| Crystal | System | Theory | Remark | s-channel spin population in the atom's projector augmented-wave sphere [electrons] | p spin population ρ$_{p}$ inside the atom's PAW sphere [electrons] |
|---|---|---|---|---|---|
| amorphous InGaZnO4 | O atom (neighbours Ga at 1.90 Å (which has 4 O), Ga at 1.91 Å (4 O), Zn at 2.06 Å (4 O); 2.42 Å from the defect) at interstitial H (charge 0; as H on metal; nearest metals Zn at 1.6 Å, In at 2.0 Å, Zn at 2.5 Å, Zn at 2.7 Å and Ga at 3.0 Å) | HSE06 on r2SCAN geometries | a learned potential made the glass; the structure isn't a minimum in HSE06; this form is never the stable one in HSE06 | 0.005 | 0.123 |